DFT results

| Compound | Symmetry | Theory | Result |
|---|---|---|---|
| monoclinic CsSnH | P21/m | r2SCAN+rVV10 | electrons per atom (filled shells, H 1s) 1.2; band centre from the valence band top (filled shells, H 1s) -4.51 eV |
| orthorhombic AlOF | Pmmn | r2SCAN+rVV10 | electrons per atom (filled shells, Al 3p) 0.6; band centre from the valence band top (filled shells, Al 3p) -4.45 eV; electrons per atom (filled shells, O 2p) 5.2; band centre from the valence band top (filled shells, O 2p) -2.62 eV; electrons per atom (filled shells, F 2p) 5.6; band centre from the valence band top (filled shells, F 2p) -4.30 eV |
| triclinic La3SnC | P-1 | r²SCAN | electrons per atom (filled shells, La 5d) 2.1; band centre from the Fermi level (filled shells, La 5d) -1.77 eV; electrons per atom (filled shells, La 4f) 0.2; band centre from the Fermi level (filled shells, La 4f) -1.41 eV; electrons per atom (filled shells, Sn 5s) 1.4; band centre from the Fermi level (filled shells, Sn 5s) -6.91 eV |
| rhombohedral MnIn4SnS8 | R3m | r²SCAN | electrons per atom (filled shells, Mn 3d) 5.3; band centre from the Fermi level (filled shells, Mn 3d) -3.66 eV; electrons per atom (filled shells, In 5s) 0.9; band centre from the Fermi level (filled shells, In 5s) -7.33 eV; electrons per atom (filled shells, In 5p) 1.5; electrons per atom (filled shells, Sn 5s) 1.7 |
| orthorhombic BaHgSnS4 | Ama2 | r2SCAN+rVV10 | electrons per atom (filled shells, Sn 5p) 2.0; electrons per atom (filled shells, S 3p) 4.9; band centre from the valence band top (filled shells, S 3p) -1.77 eV |
| ScRhO3 | Pnma | r²SCAN | electrons per atom (filled shells, Sc 3d) 1.2; band centre from the valence band top (filled shells, Sc 3d) -4.49 eV; electrons per atom (filled shells, Rh 4d) 7.3; band centre from the valence band top (filled shells, Rh 4d) -2.82 eV; electrons per atom (filled shells, O 2p) 4.9; band centre from the valence band top (filled shells, O 2p) -4.46 eV |
| hexagonal Sc2ZrGa6 | P6/mmm | r²SCAN | electrons per atom (filled shells, Ga 4p) 2.3; band centre from the Fermi level (filled shells, Ga 4p) -3.84 eV |
| triclinic AgScCr2O8·2H2O | P-1 | r²SCAN | electrons per atom (filled shells, Ag 4d) 9.8; band centre from the valence band top (filled shells, Ag 4d) -1.39 eV; electrons per atom (filled shells, Sc 3d) 1.1; band centre from the valence band top (filled shells, Sc 3d) -4.23 eV; electrons per atom (filled shells, Cr 3d) 3.9; band centre from the valence band top (filled shells, Cr 3d) -4.78 eV |
| trigonal In2TeO6 | P321 | r²SCAN | electrons per atom (filled shells, In 5s) 0.5; band centre from the valence band top (filled shells, In 5s) -4.94 eV; electrons per atom (filled shells, In 5p) 0.7; band centre from the valence band top (filled shells, In 5p) -3.18 eV; electrons per atom (filled shells, Te 5s) 0.7; band centre from the valence band top (filled shells, Te 5s) -9.02 eV |
| tetragonal PrNi2Si2 | I4/mmm | r²SCAN | electrons per atom (filled shells, Pr 5d) 2.4; band centre from the Fermi level (filled shells, Pr 5d) -2.73 eV; electrons per atom (filled shells, Ni 3d) 8.9; band centre from the Fermi level (filled shells, Ni 3d) -2.18 eV; electrons per atom (filled shells, Si 3p) 3.0; band centre from the Fermi level (filled shells, Si 3p) -3.30 eV |
| monoclinic CaLaC4 | C2/m | r²SCAN | electrons per atom (filled shells, La 5d) 1.7; band centre from the Fermi level (filled shells, La 5d) -4.00 eV; electrons per atom (filled shells, La 4f) 0.2; band centre from the Fermi level (filled shells, La 4f) -3.41 eV; electrons per atom (filled shells, C 2p) 3.1; band centre from the Fermi level (filled shells, C 2p) -4.43 eV |
| hexagonal LaNi2Au3 | P6/mmm | r²SCAN | electrons per atom (filled shells, La 5d) 2.1; band centre from the Fermi level (filled shells, La 5d) -3.06 eV; electrons per atom (filled shells, La 4f) 0.2; band centre from the Fermi level (filled shells, La 4f) -2.00 eV; electrons per atom (filled shells, Ni 3d) 9.0; band centre from the Fermi level (filled shells, Ni 3d) -1.24 eV |